DFT results

HSE06 ΔSCF on r2SCAN geometries predicts that a Ga atom (neighbours O at 1.83, 1.83, 1.85 and 1.95 Å; nearest metal Ga at 2.95 Å; 2.27 Å from the defect) at interstitial H (charge +1; as a hydroxyl; nearest metals Ga at 2.3 Å, Zn at 2.4 Å, Zn at 2.5 Å, Zn at 2.7 Å and Ga at 2.9 Å) in amorphous mixed oxide of indium, gallium and zinc in the atomic proportions 1:3:2 (remark: not checked against measurements; a learned potential made the glass; includes a lasting rearrangement of the glass; without the cell's charged background, about 0.2 eV higher per unit of positive charge) has a core-level Ga 2p binding-energy shift (relative to its element's mean in the defect-free film) of 0.65 eV. LAK ΔSCF on r2SCAN geometries predicts that a Ga atom (with a share of the trapped electrons; neighbours O at 1.93, 1.98, 2.03 and 2.31 Å; nearest metal In at 2.86 Å; 1.43 Å from the defect) at an O vacancy (charge 0; the missing O was bonded to 1 In and 2 Ga; nearest metals Ga at 1.4 Å, In at 1.7 Å, Ga at 2.6 Å, Ga at 3.5 Å and Ga at 3.5 Å) in indium gallium oxide (amorphous, 1 In per 5 Ga) (remark: not checked against measurements; a learned potential made the glass; includes a lasting rearrangement of the glass) has a core-level Ga 2p binding-energy shift (relative to its element's mean in the defect-free film) of -0.48 eV. r2SCAN ΔSCF gives a Ga atom (with a share of the trapped electrons; neighbours O at 1.85, 1.86 and 1.93 Å; nearest metal Ga at 2.37 Å; 2.02 Å from the defect) at an O vacancy (charge 0; the missing O was bonded to 2 Ga and 1 Zn; nearest metals Ga at 1.0 Å, Ga at 2.0 Å, Zn at 2.4 Å, Zn at 3.1 Å and Zn at 3.6 Å) in amorphous mixed oxide of indium, gallium and zinc in the atomic proportions 1:3:6 (remark: not checked against measurements; a learned potential made the glass) a core-level Ga 2p binding-energy shift (relative to its element's mean in the defect-free film) of -0.56 eV. r2SCAN ΔSCF predicts that a Ga atom (neighbours O at 1.87, 1.91, 1.93, 1.97 and 1.98 Å; nearest metal Ga at 2.82 Å) in gallium zinc oxide (amorphous, 5 Ga per 1 Zn) (non-defective cell, melt-quench realization 7) (remark: not checked against measurements; a learned potential made the glass) has a core-level Ga 2p binding-energy shift (relative to its element's mean in the defect-free film) of 0.10 eV.